First-principles data

hybrid DFT (HSE06) predicts that Be3HgTe4 [P-43m] has a calculated direct gap Eg,dir of 1.707 eV.
DD-RSH-CAM gives InAl3N4 [Pm] (+2% biaxial strain in the (010) plane, other dimensions held) a calculated direct gap Eg,dir of 3.483 eV.
mBJ gives LiCdSeI [R3m] a calculated direct gap Eg,dir of 2.546 eV.
RS-DDH predicts that KSrRhF6 [P312] has a calculated direct gap Eg,dir of 7.388 eV.
DD-r2SCANH gives InAl2Se3 [C2/m] a calculated direct gap Eg,dir of 2.728 eV.
rMGGAC predicts that BeZn4STe4 [I-4] has a calculated direct gap Eg,dir of 3.128 eV.
WC gives Ag2TeI4 [I4/m] (+1.6% biaxial strain in the (100) plane) a calculated direct gap Eg,dir of 1.556 eV.
hybrid DFT (HSE06) gives AgCNS [R3m] (+0.5% uniaxial strain along [1-100]) a calculated direct gap Eg,dir of 3.794 eV.
HSE12s gives germanium disulfide [Fdd2] (-0.8% uniaxial strain along [010]) a calculated direct gap Eg,dir of 3.708 eV, a strain energy of 0.321 meV/atom and a stress along the uniaxial loading direction (positive for tension) of -0.452 GPa.
sX-LDA predicts that BeCu2SiTe4 [I-42m] has a calculated direct gap Eg,dir of 0.828 eV.
WC predicts that SrCaF4 [P4/mmm] has a calculated direct gap Eg,dir of 6.911 eV.
As measured, unstrained SrCl2 (Fm-3m) has a band gap of 7.5 eV. evGW0@r2SCAN gives fluorite-type strontium chloride [Fm-3m] (-2.4% biaxial strain in the (111) plane) a calculated direct gap Eg,dir of 8.393 eV.